| compound | case | functional | remark | ¹⁷O quadrupolar coupling constant C_Q [MHz] | quadrupolar asymmetry |
|---|---|---|---|---|---|
| amorphous In-Ga-Zn oxide (In:Ga:Zn = 1:3:6) | O atom (bonded to 1 In, 1 Ga and 2 Zn; 3.35 Å from the defect) at an O vacancy with one H 2.4 Å away (charge -1; as H on metal; the missing O was bonded to 2 In, 1 Ga and 1 Zn; the metals nearest to the vacant site are In at 1.7 Å, Ga at 1.9 Å, Zn at 2.3 Å, In at 2.6 Å and Zn at 3.4 Å) | r2SCAN meta-GGA | such values missed their lab check; a learned potential made the glass; it may ionize in a larger cell; metals trap two of the electrons, and in HSE06 such forms are almost never as stable as charge +1; the sign means little, as η is near 1 | -1.91 | 0.90 |
| amorphous In-Ga-Zn-O (In:Ga:Zn = 1:2:1) | O atom (bonded to 1 In and 3 Ga; 2.64 Å from the defect) at interstitial H (charge +1; as a hydroxyl; nearest metals Ga at 2.3 Å, In at 2.6 Å, Ga at 2.8 Å, Ga at 2.8 Å and Ga at 2.9 Å) | r2SCAN meta-GGA | such values missed their lab check; a learned potential made the glass | 2.04 | 0.35 |